With r2SCAN+rVV10, we obtain for orthorhombic Ti2AlGe3 [Amm2] a bandwidth of hyperbolic dispersion of 0.00 eV, a chroma of 1, a L* of 76, an a* (+ red, − green) of 0.00, a CIE b* of -1 and a minimum plasma energy over polarizations of 2.48 eV.
With r²SCAN, we obtain for HfBi [Cmcm] a bandwidth of hyperbolic dispersion of 0.00 eV, a chroma of 3, a L* of 76, an a* (+ red, − green) of 0.00, a CIE b* of 3 and a minimum plasma energy over polarizations of 2.00 eV.
With r²SCAN, we obtain for LuGe2 [Cmcm] a bandwidth of hyperbolic dispersion of 0.00 eV, a chroma of 6, a L* of 78, an a* (+ red, − green) of 4, a CIE b* of 4 and a minimum plasma energy over polarizations of 3.88 eV.
Calculations on trigonal MgTa3Fe8 [P3m1] with r²SCAN yield a bandwidth of hyperbolic dispersion of 0.00 eV, a chroma of 2, a L* of 80, an a* (+ red, − green) of -1, a CIE b* of 1 and a minimum plasma energy over polarizations of 2.69 eV.
With r2SCAN+rVV10, we obtain for rhombohedral Sc2BiSe [R-3m] a bandwidth of hyperbolic dispersion of 0.09 eV, a chroma of 3, a L* of 70, an a* (+ red, − green) of -1, a CIE b* of -2 and a minimum plasma energy over polarizations of 2.91 eV.
Calculations on rhombohedral Sb8Te3 [R-3m] with r2SCAN+D4 yield a bandwidth of hyperbolic dispersion of 0.00 eV, a chroma of 3, a L* of 88, an a* (+ red, − green) of 1, a CIE b* of -3 and a solar absorptance αs (flat surface) of 32 %.
With r²SCAN, we obtain for monoclinic Ni19Ge12 [C2] a bandwidth of hyperbolic dispersion of 0.00 eV, a chroma of 11, a L* of 75, an a* (+ red, − green) of 1, a CIE b* of 11 and a minimum plasma energy over polarizations of 2.54 eV.
Calculations on tetragonal Nb3As [P42/n] with r²SCAN yield a bandwidth of hyperbolic dispersion of 0.00 eV, a chroma of 2, a L* of 80, an a* (+ red, − green) of 0.00, a CIE b* of 2 and a minimum plasma energy over polarizations of 1.94 eV.